Calculated properties

formula & system & theory & remark & result \\
\hline
O vacancy close to the interface between SiO2 and the underlying Si3N4 & interface 1, depth 5.1 Å into a-SiO2, first shell of 2 Si, Fermi energy at the a-Si3N4 VBM, molecular O2 as reference & HISS & one site in one model; includes a wider rearrangement of the stack; not checked against measurements & formation energy (charge +1) 4.35 eV \\
NCO_ads on copper (111) & - & optB88-vdW//rev-vdW-DF2 & the same calculation in rev-vdW-DF2 missed its lab check & formation energy (against NH3(g), CH4(g), H2O(g) and H2(g)) 2.05 eV \\
SiN_ads on ruthenium (0001) & - & r2SCAN+rVV10//rev-vdW-DF2 & the same calculation in rev-vdW-DF2 missed its lab check & formation energy (against NH3(g), SiH4(g) and H2(g)) -0.96 eV \\
SiI2N(C(CH3)(NCH3))(CH3) adsorbed on Ni/Si-terminated NiSi(010) (axes b < a < c) & - & optB88-vdW//rev-vdW-DF2 & the same calculation in rev-vdW-DF2 missed its lab check & formation energy (against CH4(g), NH3(g), SiH4(g), HI(g) and H2(g)) -0.29 eV \\
nitrogen incorporated in place of oxygen in a low-density amorphous InGaZnO4 network (mass density 5.53 g/cm³) & fourfold O site in the pristine host with Ga at 1.87 Å and In at 2.11, 2.24 and 2.42 Å, EF = EC, ½N2 and ½O2 as references & HSE06 (relaxed in HSE06) & a learned potential made the glass; not checked against measurements, and a related check on crystals missed; one site in one model & formation energy (charge 0) 4.89 eV; formation energy (charge -1) 3.80 eV \\
interstitial F in amorphous In-Ga-Zn-O with an In:Ga:Zn atomic ratio of 1:3:2 & fluoride site in the -1 state, F–cation distances 2.03 Å (Zn) and 2.03 Å (Ga), EF at the CB edge, ref. ½F2 & DD-PBE0 & a learned potential made the glass; not checked against measurements; one site in one model & formation energy (charge -1) -3.95 eV \\
TiF2 on the Si/Ti-terminated (0001) surface of Ti5Si3 & - & RPBE//rev-vdW-DF2 & the same calculation in rev-vdW-DF2 missed its lab check; its magnetic state may differ from rev-vdW-DF2's; the program warned about an electronic state & formation energy (against Ti(s), HF(g) and H2(g)) -3.95 eV \\
O_i defect in amorphous In-Zn oxide, cation ratio In:Zn = 1:3 & at a site where it rests at charge 0 as a peroxide ion, with O bonded to Zn at 1.94 Å, Zn at 2.09 Å, In at 2.42 Å, and O bonded to Zn at 2.01 Å, In at 2.16 Å, Zn at 2.50 Å, Fermi level at the conduction band minimum, against ½O2 & r2SCAN meta-GGA & a learned potential made the glass; not checked against measurements, and a related check on crystals missed; one site in one model & formation energy (charge 0) 0.71 eV; formation energy (charge -2) 0.23 eV \\
self-localized holes in the peroxide configuration (q = +2) in an amorphous In-Zn-O network with 1 In to every 1 Zn & no more than a few Å from an O site at the VB top that originally had Zn–O bonds of 1.91 and 1.95 Å and one In–O bond of 2.09 Å, Fermi level at Ec, defect-free film taken as zero & r2SCAN meta-GGA & a learned potential made the glass; not checked against measurements, and a related check on crystals missed; one site in one model; the holes would rather be in the valence band & formation energy (charge +2) 2.67 eV \\
Ru(CO)3(ads) on RuAl(100) with Al termination & - & optB88-vdW//rev-vdW-DF2 & the same calculation in rev-vdW-DF2 missed its lab check & formation energy (against Ru(s), CH4(g), H2O(g) and H2(g)) 3.05 eV \\
CNH(ads) on TaSi2(10-12) with Si termination & - & optB88-vdW//rev-vdW-DF2 & the same calculation in rev-vdW-DF2 missed its lab check & formation energy (against CH4(g), NH3(g) and H2(g)) 1.21 eV \\
BN(ads) on Al3Ta(110) with Al termination & - & RPBE//rev-vdW-DF2 & the same calculation in rev-vdW-DF2 missed its lab check & formation energy (against BH3(g), NH3(g) and H2(g)) -0.39 eV \\
molecule of N2 occupying an interstice in an amorphous oxide of In and Ga in the atomic ratio 3:1 & site next to a void, relaxing at q = 0 to an N2 molecule with one N–In bond of 2.40 Å and no metal bond on the other N, Fermi level at the CBM, referenced to gas-phase N2 & HSE06 hybrid DFT & a learned potential made the glass; not checked against measurements; without dispersion; one site in one model; includes a lasting rearrangement of the glass & formation energy (charge 0) 1.89 eV \\
CHCHCHC(CH)CHC adsorbed on CO-precovered Rh(111) with 4.0 CO per nm² & supercell area of 1.01 nm² & RPBE//rev-vdW-DF2 & the same calculation in rev-vdW-DF2 missed its lab check on clean surfaces & formation energy (against CH4(g) and H2(g)) 9.50 eV; change in adsorption energy from the clean surface (positive if weaker) 0.13 eV \\
interstitial F in amorphous In-Ga-Zn-O with an In:Ga:Zn atomic ratio of 5:1:6 & fluoride site in the -1 state, F–cation distances 2.09 Å (In) and 2.09 Å (Zn), EF at the CB edge, ref. ½F2 & HSE06 hybrid DFT & a learned potential made the glass; not checked against measurements; one site in one model & formation energy (charge -1) -2.99 eV \\
Ti(NH2)CpCl adsorbed on N/Ti-terminated TiN(100) & - & rev-vdW-DF2 & this method missed its lab check & formation energy (against Ti(s), CH4(g), HCl(g), NH3(g) and H2(g)) 0.74 eV \\
O_i defect in amorphous In-Ga oxide, cation ratio In:Ga = 1:2 & at a site where it rests at charge 0 as a peroxide ion, with O bonded to Ga at 1.97 Å, Ga at 1.99 Å, and O bonded to Ga at 2.13 Å, In at 2.23 Å, Fermi level at the conduction band minimum, against ½O2 & DD-PBE0 & a learned potential made the glass; not checked against measurements, and a related check on crystals missed; a single hole may be bound too weakly; one site in one model & formation energy (charge -1) 0.23 eV \\
CH3CH2CH2CH2 on the Al/Ir-terminated (110) surface of IrAl & - & r2SCAN+rVV10//rev-vdW-DF2 & the same calculation in rev-vdW-DF2 missed its lab check & formation energy (against CH4(g) and H2(g)) 2.22 eV \\
CH2CHCHC adsorbate on the silicon-terminated (111) face of TiSi2 in the C54 structure & - & r2SCAN+rVV10//rev-vdW-DF2 & the same calculation in rev-vdW-DF2 missed its lab check; the surface itself rearranges & formation energy (against CH4(g) and H2(g)) 4.84 eV \\
Ir(CF3C(O)CC(CF3)O)(CO)2 adsorbed on Ir(111) & - & optB88-vdW//rev-vdW-DF2 & the same calculation in rev-vdW-DF2 missed its lab check & formation energy (against Ir(s), CH4(g), H2O(g), HF(g) and H2(g)) 11.24 eV \\
N_O in amorphous In-Ga-Zn-O (In:Ga:Zn = 3:1:2) & fourfold oxygen site, In–O bonds of 2.10, 2.18, 2.21 and 2.27 Å before substitution, εF at the CBM, ½N2 and ½O2 as references & r2SCAN meta-GGA & a learned potential made the glass; not checked against measurements, and a related check on crystals missed; one site in one model & formation energy (charge -1) 4.42 eV \\
C on Si's site near the interface of nitrided SiO2 on 4H-SiC(11-20) & 0.9 Å into the 4H-SiC from interface 2, at a site bonded to 1 C + 2 N + 1 O, Fermi level at the VBM of 4H-SiC, against graphite and Si & HSE06 hybrid DFT & one site in one model; not checked against measurements & formation energy (charge +1) 5.26 eV; formation energy (charge 0) 5.26 eV; formation energy (charge -1) 8.88 eV; formation energy (charge -2) 12.71 eV \\
O_i defect in amorphous In-Zn oxide, cation ratio In:Zn = 5:1 & at a site where it rests at charge 0 as a peroxide ion, with O bonded to In at 2.31 Å, In at 2.36 Å, In at 2.42 Å, and O bonded to Zn at 2.06 Å, In at 2.20 Å, In at 2.39 Å, Fermi level at the conduction band minimum, against ½O2 & r2SCAN meta-GGA & a learned potential made the glass; not checked against measurements, and a related check on crystals missed; one site in one model & formation energy (charge 0) 0.39 eV; formation energy (charge -2) -0.01 eV \\
Al(C2H5)(acac) adsorbed on Al-terminated θ-CuAl2(001) & acac: acetylacetonate & rev-vdW-DF2 & this method missed its lab check & formation energy (against Al(s), CH4(g), H2O(g) and H2(g)) 3.13 eV \\